Task: estimate the DFT (r2SCAN) result for InMgBiH6 in P3m1, #156 (remark: doubtful: the cell is unstable against strain in DFT).
Answer: stiffness matrix element C11 13.81 GPa, stiffness matrix element C12 19.13 GPa, stiffness matrix element C13 2.67 GPa, stiffness matrix element C33 14.71 GPa and stiffness matrix element C44 1.40 GPa

Q: What does MACE-MPA-0 (machine-learned potential) give for AsFe2SbO6 in R3m, #160 (remark: not the ground state)?
A: The stiffness matrix element C11 is 165.9 GPa, the stiffness matrix element C12 is 107.9 GPa, the stiffness matrix element C13 is 33.25 GPa, the stiffness matrix element C33 is 98.62 GPa and the stiffness matrix element C44 is -13.96 GPa.

Q: What does DFT-PBE give for MgZnSe2 in R-3m (remark: doubtful: the cell is unstable against strain in DFT)?
A: The stiffness matrix element C11 is 105.0 GPa, the stiffness matrix element C12 is 55.03 GPa, the stiffness matrix element C13 is 37.01 GPa, the stiffness matrix element C33 is 122.4 GPa, the stiffness matrix element C44 is 13.70 GPa and the Voigt–Reuss–Hill shear modulus is 15.68 GPa.

Q: What does DFT-PBE give for Bi3AlO6 in R3, #146 (remark: doubtful: the cell is unstable against strain in DFT)?
A: The stiffness matrix element C11 is 137.9 GPa, the stiffness matrix element C12 is 116.7 GPa, the stiffness matrix element C13 is 53.53 GPa, the stiffness matrix element C33 is 89.30 GPa and the stiffness matrix element C44 is 15.13 GPa.

Task: estimate the DFT-PBEsol result for CsCl-type CoSi (remark: doubtful: the cell is unstable against strain in DFT).
Answer: stiffness matrix element C11 196.8 GPa, stiffness matrix element C12 243.7 GPa and stiffness matrix element C44 80.13 GPa

Q: What does DFT-PBEsol give for CsTi2CP in P4mm, #99?
A: The stiffness matrix element C11 is 119.0 GPa, the stiffness matrix element C12 is 66.91 GPa, the stiffness matrix element C13 is 16.28 GPa, the stiffness matrix element C33 is 62.64 GPa and the stiffness matrix element C44 is -1.07 GPa.

Q: What does MACE-MPA-0 (machine-learned potential) give for La2Y2Lu2O9 in P3m1, #156?
A: The stiffness matrix element C11 is 190.8 GPa, the stiffness matrix element C12 is 145.8 GPa, the stiffness matrix element C13 is 88.85 GPa, the stiffness matrix element C33 is 162.7 GPa and the stiffness matrix element C44 is 63.92 GPa.

Q: What does MACE-MPA-0 (machine-learned potential) give for Pb6S5Te in P3m1, #156?
A: The stiffness matrix element C11 is 37.21 GPa, the stiffness matrix element C12 is 40.10 GPa, the stiffness matrix element C13 is 17.57 GPa, the stiffness matrix element C33 is 45.70 GPa and the stiffness matrix element C44 is 7.56 GPa.

Task: estimate the PET-OMat-S+D3(BJ) (machine-learned potential) result for SnO2 in P4_2/nmc, #137 (remark: doubtful: the cell is unstable against strain in DFT).
Answer: stiffness matrix element C11 247.2 GPa, stiffness matrix element C12 238.0 GPa, stiffness matrix element C13 71.30 GPa, stiffness matrix element C33 182.7 GPa and stiffness matrix element C44 -16.06 GPa

Task: estimate the PET-MAD-S 1.6 (machine-learned potential) result for Nb3Se4 in P63/m (on the lattice of Nb3Te4).
Answer: stiffness matrix element C11 5.89 GPa, stiffness matrix element C12 -12.90 GPa, stiffness matrix element C13 -4.44 GPa, stiffness matrix element C33 96.57 GPa and stiffness matrix element C44 34.81 GPa

Q: What does PET-MAD-S 1.6 (machine-learned potential) give for Ta in Fm-3m (remark: doubtful: the cell is unstable against strain in DFT)?
A: The stiffness matrix element C11 is 80.80 GPa, the stiffness matrix element C12 is 203.8 GPa and the stiffness matrix element C44 is 44.62 GPa.

Q: What does PBEsol+D4 give for KNa2LiO2 in I4mm, #107 (remark: doubtful: the cell is unstable against strain in DFT)?
A: The stiffness matrix element C11 is 65.47 GPa, the stiffness matrix element C12 is 1.19 GPa, the stiffness matrix element C13 is 26.10 GPa, the stiffness matrix element C33 is 64.61 GPa and the stiffness matrix element C44 is -6.67 GPa.

Task: estimate the rVV10 result for ReAu2Cl6 in R-3, #148 (remark: not the ground state).
Answer: stiffness matrix element C11 30.55 GPa, stiffness matrix element C12 30.84 GPa, stiffness matrix element C13 14.41 GPa, stiffness matrix element C33 37.25 GPa, stiffness matrix element C44 5.65 GPa and largest on-site spin moment 1.681 μB

Q: What does DFT-PBE give for delta-TiN (remark: doubtful)?
A: The stiffness matrix element C11 is 577.1 GPa, the Poisson's ratio from the Hill-averaged bulk and shear moduli is 0.227 and the longitudinal sound speed in the polycrystalline material is 9.891 km/s.
As measured, it has a C11 of 625 GPa (cubic), a Poisson's ratio of 0.222 (ceramic, hot isostatically pressed at 180 MPa, about 99.3% dense, vibrating discs) and a longitudinal speed of sound of 9.4 km/s (Brillouin scattering).

Task: estimate the PET-OMat-S (machine-learned potential) result for NiAl2 in I4/mmm, #139.
Answer: stiffness matrix element C11 112.7 GPa, stiffness matrix element C12 132.7 GPa, stiffness matrix element C13 117.7 GPa, stiffness matrix element C33 170.8 GPa and stiffness matrix element C44 96.80 GPa

Task: estimate the PET-OMat-S (machine-learned potential) result for Fe4As in P-43m.
Answer: stiffness matrix element C11 -26.42 GPa, stiffness matrix element C12 132.1 GPa and stiffness matrix element C44 -514.1 GPa

Q: What does DFT-PBE give for LaAlO3 in P3m1, #156 (remark: doubtful: the cell is unstable against strain in DFT)?
A: The stiffness matrix element C11 is 152.3 GPa, the stiffness matrix element C12 is 116.1 GPa, the stiffness matrix element C13 is 48.50 GPa, the stiffness matrix element C33 is 56.58 GPa and the stiffness matrix element C44 is 28.97 GPa.

Task: estimate the MACE-MPA-0 (machine-learned potential) result for Ni2CuSn in F-43m, #216.
Answer: stiffness matrix element C11 127.2 GPa, stiffness matrix element C12 154.0 GPa and stiffness matrix element C44 87.30 GPa

Q: What does PET-OMat-S (machine-learned potential) give for PtPdCo4 in R-3m, #166?
A: The stiffness matrix element C11 is 289.6 GPa, the stiffness matrix element C12 is 145.2 GPa, the stiffness matrix element C13 is 82.68 GPa, the stiffness matrix element C33 is 256.2 GPa and the stiffness matrix element C44 is -23.93 GPa.

Q: What does PET-OMAD-S (machine-learned potential) give for PbHgAsBr in R3m?
A: The stiffness matrix element C11 is 30.91 GPa, the stiffness matrix element C12 is 12.10 GPa, the stiffness matrix element C13 is 3.99 GPa, the stiffness matrix element C33 is 14.29 GPa and the stiffness matrix element C44 is -3.31 GPa.

Task: estimate the MACE-MPA-0 (machine-learned potential) result for AuAgHg2 in Fm-3m, #225 (on the lattice of AuAgGa2).
Answer: stiffness matrix element C11 140.7 GPa, stiffness matrix element C12 151.2 GPa and stiffness matrix element C44 42.23 GPa

Q: What does DFT-PBE give for BiAlSb2 in P-4m2 (remark: doubtful: the cell is unstable against strain in DFT)?
A: The stiffness matrix element C11 is 47.93 GPa, the stiffness matrix element C12 is 24.73 GPa, the stiffness matrix element C13 is 33.73 GPa, the stiffness matrix element C33 is 60.14 GPa and the stiffness matrix element C44 is -17.66 GPa.

Task: estimate the DFT-PBE result for InGe in Pm-3m (remark: doubtful: the cell is unstable against strain in DFT).
Answer: stiffness matrix element C11 43.70 GPa, stiffness matrix element C12 52.41 GPa and stiffness matrix element C44 10.82 GPa

Task: estimate the PET-OMat-S (machine-learned potential) result for HfNbC2 in P-6m2.
Answer: stiffness matrix element C11 405.4 GPa, stiffness matrix element C12 162.0 GPa, stiffness matrix element C13 104.4 GPa, stiffness matrix element C33 557.0 GPa and stiffness matrix element C44 -13.72 GPa